First-principles data

r2SCAN run on Mg2SnCdO4 (Pmm2, No. 25) finished: median energy of the optical transitions = 4.699 eV
LDA run on NbGeC2 (P3m1, No. 156) finished: density of states within about 0.4 eV of the Fermi level = 0.330 states/eV per atom